Calculated properties

[RPBE ΔSCF on r2SCAN+rVV10 geometries] clean Rh(111), surface Rh atom (bonded to 9 Rh, and to N and Hf of the adsorbate; 0.3 Å above the adsorbate-free surface's top heavy atom; one of 2 alike) beside intact adsorbed HfCp(NMe2)3, θ = 1.01 nm⁻² (remark: its lab check passed, but had no case like this; partly dissociated, with a bond stretched by over 18%): Rh 3d5/2 BE (vs. EF, one-point calibration to experiment) = 307.12 eV, ΔBE(Rh 3d5/2) vs. the substrate peak = -0.10 eV
[PBEsol on HSE06 geometries] diamond cubic Si (Fd-3m), lithium–gold defect pair (Li_i–Au_Si), charge -1, spin 1/2, about C1 symmetry, nucleus: Si with 4 Si at 2.36 to 2.37 Å, 3.86 Å from the atom with the most spin (remark: the isotropic part lacks core polarization): ²⁹Si isotropic hf coupling (Axx + Ayy + Azz)/3 = -23.7 MHz, ²⁹Si anisotropic hyperfine parameter b (with A∥ = a + 2b) = -3.79 MHz
[DFT (r2SCAN)] Nb-site Y in amorphous Ni60Nb40, site-averaged (remark: this method missed its lab check; a learned potential made the glass; only 1 site gave a value; sites were chosen for an easy hop of the host's atom): vacancy-assisted diffusion activation energy measured from the Nb self-diffusion value (difference of migration barriers, less the binding to the vacancy) = -0.92 eV
[transition-state theory on r2SCAN+rVV10] a single Pt adatom on Ru(0001) under 1.5% of biaxial compression (remark: not checked against measurements): site-to-site jump frequency per path along the easiest direction at 25 °C = 1.4e+08 s⁻¹, site-to-site jump frequency per path along the easiest direction at 100 °C = 9e+08 s⁻¹, site-to-site jump frequency per path along the easiest direction at 250 °C = 7.8e+09 s⁻¹, site-to-site jump frequency per path along the easiest direction at 400 °C = 2.6e+10 s⁻¹
[ωB97M-V/C-PCM//B3LYP-D4] In-O bond breaking by F⁻(aq) in In2O3 modeled as an InCl2(H2O)-OIn(OH)2(H2O) cluster, plus 3 explicit H2O, etchant conc. 1 M, route beginning with attachment of the incoming group to the metal (remark: this method missed its lab check; includes the metal's uptake of water; the metal may hold too few waters; forms with a further bridge, which can be much lower, were left out): Gibbs free energy of the reactant complex relative to the separated reactants at 25 °C = -92.0 kJ/mol, first transition-state free energy referenced to the reactants at infinite separation (indium–fluorine bond formation, 25 °C) = -54.5 kJ/mol, free energy at 25 °C of the intermediate with the bond unbroken and a new non-aqua ligand on the metal centre, relative to the isolated reactants = -104.4 kJ/mol, Gibbs free energy of TS2 (In–O bond cleavage) relative to the separated reactants at 25 °C = -53.5 kJ/mol, relative Gibbs energy of the post-reaction complex (25 °C, separated reactants as zero) = -74.6 kJ/mol
[r2SCAN+rVV10] H-passivated Ge(110), one H per top Ge, with 26.5 nm⁻² O added by adsorption, 1.36 nm² slab cell (remark: a rebuilt layer, which a real surface needn't reach; from a provisional projection): average back-bond ICOHP to Ge before surface modification (bonds that stay intact, surface Ge that receives 3 added O) = -5.31 eV, post-modification mean ICOHP of surviving Ge-Ge back bonds at surface Ge bonded to 3 added O = -5.46 eV
[RPBE] a 3-atom Pt cluster on bare RuAl(110), unreacted with the surface (remark: the same calculation in r2SCAN+rVV10 missed its lab check): relative energy of the upright or heaped isomer with respect to the flat-lying isomer = 1.51 eV
[HISS] Si dangling bond (backed by three O) with P in place of the Si near the interface of SiO2 on Si0.5Ge0.5(001) strained to Si, 3.2 Å from interface 2 on the amorphous SiO2 side (remark: one site in one model; shallow levels aren't counted): q (E_VBM ≤ EF ≤ E_CBM, Si0.5Ge0.5) = 0.00 e
[r2SCAN+rVV10] clean Al(111), band of the bend of CH bonded to two C and Ru (mixed with the C-C stretch of CH bonded to two C and Ru; the highest in wavenumber of 6 such; 2 modes per cell) at the reacting site after the step RuCp2 → Ru(C5H5)* + C5H5*, 1.1 nm² per periodic cell (remark: not checked against measurements; the product may have lower forms): integrated IR absorption intensity per cell, polarised along the surface normal = 0.0 km/mol
[r2SCAN with half a core hole] non-crystalline In-Ga oxide of metal composition In:Ga = 1:1, O atom (neighbours Ga at 1.84 Å (which has 4 O), In at 2.07 Å (5 O), In at 2.24 Å (6 O)), sample 6, generated by quenching, no defect introduced, smeared by 1 eV, energy axis anchored to the peak position measured for ZnO (remark: such values missed their lab check; a learned potential made the glass): oxygen K-edge XAS onset (0.25 Mb cross-section threshold) = 531.84 eV, spectral centroid Ec of the oxygen K-edge absorption in the range 528 to 548 eV = 538.62 eV, energy position of peak 1 of 3 in the O K-edge X-ray absorption near-edge structure = 533.9 eV, energy position of oxygen K-edge XANES peak 2 of 3 = 536.3 eV, oxygen K-edge NEXAFS peak position (3rd peak out of 3) = 538.6 eV
[DFT (r2SCAN)] non-crystalline In-Zn oxide of metal composition In:Zn = 5:1, O atom (bonded to 3 In; 2.33 Å from the defect) at an O vacancy with one H 2.8 Å away (charge -1; as H on metal; the missing O was bonded to 3 In; the metals nearest to the vacant site are In at 1.5 Å, In at 1.9 Å, In at 2.3 Å, In at 2.8 Å and In at 3.4 Å) (remark: not checked against measurements; a learned potential made the glass; metals trap two of the electrons, and in HSE06 such forms are almost never as stable as charge +1; without the cell's charged background, about 0.2 eV higher per unit of positive charge; with the core hole its sign may differ): initial-state O 1s core-level binding energy shift relative to the O average in the defect-free film = -0.18 eV, O 1s binding energy shift without final-state effects, relative to the same atom in the absence of the defect = -0.12 eV
[DFT (r2SCAN)] zinc-blende GaAs (F-43m), Cd on Ga's site, charge -1 (remark: such values missed their lab check; one k-point can split like atoms by about 0.3 eV): initial-state As 3d BE shift vs. the perfect crystal (avg. of 4 atoms, 2.6 Å from defect center) = -0.62 eV
[DFT (r2SCAN)] beta-Ga2O3 (C2/m), vacancy–calcium defect pair (V_Ga–Ca_Ga), first Ga site 4-coordinate by O, mean 1.84 Å, second Ga site 6-coordinate by O, mean 2.00 Å, spin-only moments 2 μB (charge 0) and 1 μB (charge -1) (remark: the same atoms are lower as another defect; the spin is unsure; such values missed their lab check): emission FWHM at 0 K for electron capture in charge state 0 = 0.50 eV
[DFT (r2SCAN)] V_O + H near the interface of a-HfO2 on a-SiO2, 5.5 Å from interface 1 on the amorphous HfO2 side (remark: one site in one model; not checked against measurements): binding energy (positive if bound) relative to interstitial H 3.8 Å into the amorphous HfO2, Fermi level at the CBM of amorphous HfO2 = -0.38 eV
[r2SCAN ΔSCF] amorphous InGaZnO4 (cooled at 3 K/ps), nearest metal to an H on metal at an O vacancy holding one H (charge -1; with two electrons trapped on metals) (remark: not checked against measurements; a learned potential made the glass; without the cell's charged background, about 0.2 eV higher per unit of positive charge; some sites may ionize in a larger cell; most sites are probably less stable than at charge +1): average In 3d binding energy shift for 6 sites occupied by In, with respect to the In average in the defect-free film = -0.10 eV, minimum In 3d core-level binding-energy shift over 6 In sites (relative to the In mean in the defect-free film) = -0.58 eV, highest In 3d core-level shift among 6 In sites, relative to the mean In 3d binding energy of the defect-free film = 0.23 eV
[r2SCAN with HSE06 band edges] tetragonal BaTiO3 (P4mm), Bi on Ti's site (remark: the perfect host is probably unstable at 0 K; this method missed its lab check): maximum stable charge state, q_max = 1 e, lowest charge state that is stable = -1 e